Computed values

## Y-substituted polar orthorhombic Hf0.5Zr0.5O2 with Y on 6.25% of cation sites and 1.56% of the O sites vacant to compensate it, uniform switching with polar-spacer interchange, (111) film, ε_biax = 0%, one quasirandom Hf15Zr15Y2O63 cell
r2SCAN+rVV10 results
remark: not checked against measurements
switching barrier: 48.1 meV per formula unit
energy of the reversed state relative to the start, with the dopants left in place: 16.8 meV per formula unit
spontaneous polarization (half the charge switched along c): 48.6 μC/cm²
spontaneous polarization (normal to the film): 28.3 μC/cm²

## Si30C10O55H30 model of organosilicate glass (SiCOH) with a methyl-to-silicon ratio of 1:3, reaction Si-O + H2O → Si-OH + H-O of one molecule with one Si-O bond, for a single site chosen for its low-energy product, bond length 1.63 Å, the Si under attack bound to 3 O and 1 C and the departing O to 2 Si at 151° to that bond
r2SCAN+rVV10 results
remark: not checked against measurements; the glass is a bond-switching model
energy of the molecule beside the bond before it reacts (relative to the free gas and the empty glass): -0.01 eV

## KZrS2 in R-3m, r2SCAN lattice parameters and atomic positions
PBEsol + Boltzmann transport with a constant relaxation time results
remark: the same calculation in r2SCAN missed its lab check on Hall coefficients for a constant mean free path; the lattice has imaginary phonons at 295 K in one or more functionals; so anisotropic that a polycrystal's value can lie far from the mean
ordinary weak-field Hall coefficient at 295 K (negative if electron-like) (field along a): -3.90 ×10⁻¹⁰ m³/C
ordinary weak-field Hall coefficient at 295 K (negative if electron-like) (field along c): -2.92 ×10⁻¹⁰ m³/C
ordinary weak-field Hall coefficient at 295 K (negative if electron-like) (averaged over directions): -3.57 ×10⁻¹⁰ m³/C

## amorphous In-Ga-Zn oxide (In:Ga:Zn = 2:3:1), In atom (bonded to 6 O; 3.75 Å from the defect) at interstitial H (charge +1; as a hydroxyl; nearest metals Ga at 2.4 Å, Zn at 2.8 Å, In at 2.8 Å, In at 3.4 Å and In at 3.5 Å)
LAK on r2SCAN geometries results
remark: such values missed their lab check, which had only other elements; a learned potential made the glass
quadrupole coupling C_Q of ¹¹⁵In: -306 MHz

## a-SiCN:H with 21 at.% H (modeled as Si46N32C26H28), one CO2 molecule, most favorable site in one cell, center to nearest glass atom 2.38 Å before insertion, shortest contact after insertion 2.24 Å for O–H, no thermal motion
r2SCAN+rVV10 results
remark: the glass is a bond-switching model; for the intact gas, which may also react with the glass
Bader charge of the molecule: -0.04 e
longest bond length in the molecule: 1.172 Å
largest displacement of an atom of the glass: 0.14 Å
strain energy of the glass: 0.03 eV

## model 2 of an O vacancy with added 2 H near the a-SiO2/a-InGaZnO4 interface, z = 2.3 Å into amorphous InGaZnO4, with z = 0 at interface 1
hybrid DFT (HSE06) results
remark: one site in one model
net spin moment (charge state +1): 1 μB
largest Hirshfeld spin of one atom, on In (charge state +1): 0.39 μB

## I⁻ + SiFBrI⁺ ion-pair channel of gas-phase SiFBrI2 under electron impact
B2GP-PLYP-D3(BJ)//ωB97X-D3(BJ) results
remark: not checked against measurements
thermochemical threshold energy at 0 K: 7.80 eV

## low-density amorphous structure of InGaZnO4 at 5.53 grams per cubic centimetre, O atom (bonded to 1 In, 2 Ga and 1 Zn at 1.90 to 2.17 Å) (the higher in coupling of 2 such), non-defective cell, melt-quench realization 5
DFT (r2SCAN) results
remark: such values missed their lab check; a learned potential made the glass
quadrupole coupling C_Q of ¹⁷O: 2.40 MHz
field-gradient asymmetry η: 0.34